According to r2SCAN+rVV10, tetragonal TlInPo2 (space group I4/mcm) has a mean Bader charge on thallium atoms of 0.42 e, a mean Bader charge on indium atoms of 0.64 e and a mean Bader charge on polonium atoms of -0.53 e.
At the DFT-r2SCAN level, Ce6Mg23Sb (space group Fm-3m) shows a mean Bader charge on cerium atoms of 1.05 e, a mean Bader charge on magnesium atoms of -0.20 e and a mean Bader charge on antimony atoms of -1.71 e.
According to r2SCAN+rVV10, monoclinic KPdNpTe3 (space group P21/m) has a mean Bader charge on potassium atoms of 0.80 e, a mean Bader charge on palladium atoms of -0.22 e, a mean Bader charge on neptunium atoms of 1.63 e and a mean Bader charge on tellurium atoms of -0.74 e.
At the r2SCAN+rVV10 level, tetragonal YCuTe2 (space group P-421m) shows a mean Bader charge on yttrium atoms of 1.84 e, a mean Bader charge on copper atoms of 0.24 e and a mean Bader charge on tellurium atoms of -1.04 e.
According to r2SCAN+rVV10, C22H30CuN4O14S2 (space group P-1) has a mean Bader charge on nitrogen atoms of -1.33 e, a mean Bader charge on hydrogen atoms of 0.35 e, a mean Bader charge on copper atoms of 1.16 e, a mean Bader charge on carbon atoms of 0.23 e, a mean Bader charge on oxygen atoms of -1.31 e and a mean Bader charge on sulfur atoms of 3.38 e.
According to DFT-r2SCAN, monoclinic Ca3CuAl3 (space group C2/m) has a mean Bader charge on calcium atoms of 1.32 e, a mean Bader charge on copper atoms of -1.99 e and a mean Bader charge on aluminum atoms of -0.66 e.
At the DFT-r2SCAN level, ScRh2Si2 (space group I4/mmm) shows a mean Bader charge on scandium atoms of 1.66 e, a mean Bader charge on rhodium atoms of -1.17 e and a mean Bader charge on silicon atoms of 0.34 e.
At the DFT-r2SCAN level, monoclinic Pd8SnTe2 (space group Cm) shows a mean Bader charge on palladium atoms of -0.18 e, a mean Bader charge on tin atoms of 0.80 e and a mean Bader charge on tellurium atoms of 0.33 e.